First-principles data

According to GGA-PBEsol, the band of the up-and-down vibration of H bonded to three Ru (one mode per cell) at the reacting site after the step RuCp2 → C10H9Ru* + H* (RuCp2 dissociates at a C-H bond of a ring) on clean Ru(0001) (supercell cross-section 1.0 nm²) (remark: not checked against measurements; the product may have lower forms) has a surface-normal component of the infrared intensity per cell of 0.0 km/mol.

According to rev-vdW-DF2, the band of the bend of SiH bonded to three Si (4 modes per cell) at the reacting site after the step Cl* + H* → HCl(g) (with one atom from each of two neighbouring top atoms that aren't dimerised (SiH-Cl and SiH-H); each site atom also has an outer H) on Si(001)-(2×1) slab with the remaining surface sites passivated by hydrogen (supercell cross-section 2.4 nm²) (remark: not checked against measurements; the product may have lower forms) has a surface-normal component of the infrared intensity per cell of 0.4 km/mol.

According to GGA-PBEsol, the band of the rock of CH3 bonded to Si (mixed with the antisymmetric Si-C stretch of CH3 bonded to Si; the 3rd highest in wavenumber of 3 such; 2 modes per cell) at the reacting site before the step O-SiMe3* + MoO2Cl2 → O-MoO2Cl* + SiMe3Cl (earlier: SiMe3(NMe2) binds at O-H and loses NMe2 as HNMe2) on hydroxylated (101) face of α-cristobalite SiO$_2$ with 4.9 OH nm⁻² present as single silanols (supercell cross-section 1.6 nm²) (remark: not checked against measurements; less sure, as it couples to atoms that were held) has a surface-normal component of the infrared intensity per cell of 0.1 km/mol.

At the r²SCAN+rVV10 level, the band of the symmetric Si-C stretch of CH3 bonded to Si (mixed with the symmetric Si-N stretch of NH bonded to two Si; 2 modes per cell) at the reacting site after the step N-H* + SiMe3(NMe2) → N-SiMe2(NMe2)* + CH4 on NH$_2$/NH-terminated β-Si$_3$N$_4$(0001) (6.0 NH$_2$ nm⁻², 6.0 NH nm⁻²) (supercell cross-section 1.5 nm²) (remark: not checked against measurements; the product may have lower forms) shows a surface-normal component of the infrared intensity per cell of 2.7 km/mol.

According to GGA-PBEsol, the band of the bend of SiH bonded to Ge and two Si (mixed with the bend of SiH bonded to three Si; 2 modes per cell) at the reacting site before the step H* + H* → H2(g) (at the two atoms of one dimer (Si-H and Si-H)) on otherwise clean Si0.75Ge0.25(001)-2×1 (supercell cross-section 2.4 nm²) (remark: not checked against measurements) has a surface-normal component of the infrared intensity per cell of 0.2 km/mol.

At the rev-vdW-DF2 level, the band of the bend of OH bonded to two Al (the higher in wavenumber of 2 such; 2 modes per cell) at the reacting site after the step O-H* + HfBr4 → O-HfBr3* + HBr on hydroxylated alpha-Al$_2$O$_3$ (0001) carrying 15.3 × 10¹⁴ bridging OH/cm² (supercell cross-section 1.4 nm²) (remark: not checked against measurements; the product may have lower forms) shows a surface-normal component of the infrared intensity per cell of 37 km/mol.

At the r²SCAN+rVV10 level, the band of the Ga-O stretch of O bonded to two Ga and In (one mode per cell) at the reacting site before the step O-GaMe2* + H2O → O-GaMe(OH)* + CH4 (earlier: GaMe3 binds at O-H and loses Me as CH4) on amorphous InGaZnO$_4$ slab bearing 6.9 OH per square nanometer of surface (supercell cross-section 1.2 nm²) (remark: not checked against measurements; one small patch, and a learned potential made the glass) shows a surface-normal component of the infrared intensity per cell of 30 km/mol.

At the r²SCAN+rVV10 level, the band of the rock of CH3 bonded to Si (the highest in wavenumber of 3 such; 3 modes per cell) at the reacting site before the step Cl* + SiMe3* → SiMe3Cl (earlier: SiMe3Cl dissociates at its bond to Cl) on clean Ir(111) (supercell cross-section 1.0 nm²) (remark: not checked against measurements) shows a surface-normal component of the infrared intensity per cell of 62 km/mol.

According to rev-vdW-DF2, the band of the antisymmetric deformation of CH3 bonded to Si (6 modes per cell) at the reacting site after the step O-H* + SiMe3(NMe2) → O-SiMe3* + HNMe2 on amorphous HfO$_2$ slab bearing 6.7 OH per square nanometer of surface (supercell cross-section 1.2 nm²) (remark: not checked against measurements; one small patch, and a learned potential made the glass; the product may have lower forms) has a surface-normal component of the infrared intensity per cell of 2.9 km/mol.